{"compound": "monoclinic hafnium niobium tantalum carbide (HfNb2TaC4)", "space_group": "P2/m, No. 10", "method": "DFT (LDA)", "calculated bandgap energy [eV]": 0.00}
{"compound": "trigonal Pt5 S3 Se5 Te2", "space_group": "P3m1, No. 156", "method": "HSEsol", "calculated bandgap energy [eV]": 0.00}
{"compound": "tetragonal lead tin telluride (Pb7SnTe8)", "space_group": "P4/mmm, No. 123", "method": "DFT-r2SCAN", "calculated bandgap energy [eV]": 0.61}
{"compound": "VMo", "space_group": "Pm-3m", "method": "DFT-HSE06", "calculated bandgap energy [eV]": 0.00}
{"compound": "tetragonal strontium yttrium silicide (SrYSi)", "space_group": "I4/mmm, No. 139", "system": "lattice parameters set to SrYGa values", "method": "DFT (LDA)", "calculated bandgap energy [eV]": 0.00}
{"compound": "tetragonal Ge1 O4 Sn1", "space_group": "I-4m2, No. 119", "system": "at 10 gigapascals", "method": "DSH", "calculated bandgap energy [eV]": 5.02}
{"compound": "monoclinic As1 Ga2 In2 Sb3", "space_group": "Cm, No. 8", "system": "at 3 gigapascals", "method": "DFT-r2SCAN", "calculated bandgap energy [eV]": 0.40}
{"compound": "RbBaSrO6Cl", "space_group": "R3m", "method": "evGW0@r2SCAN", "calculated bandgap energy [eV]": 3.73}
{"compound": "Pd9AlIn2", "space_group": "Immm", "system": "+2.4% biaxial strain in the (001) plane, other dimensions held", "method": "DFT-HSE06", "calculated bandgap energy [eV]": 0.00}
{"compound": "tetragonal Cd1 Cu1 O1 S1", "space_group": "P4/nmm, No. 129", "system": "+1.5% (100) biaxial strain, out-of-plane dimension fixed", "method": "DFT-r2SCAN", "calculated bandgap energy [eV]": 0.00}
{"compound": "cubic gold niobium telluride (Au3NbTe4)", "space_group": "P-43m, No. 215", "system": "-2% biaxial strain parallel to (110)", "method": "r2SCAN0", "calculated bandgap energy [eV]": 2.28}
{"compound": "Sr3PbO4", "space_group": "Amm2", "system": "+1.5% biaxial strain in the (100) plane", "method": "DFT-HSE06", "calculated bandgap energy [eV]": 2.80}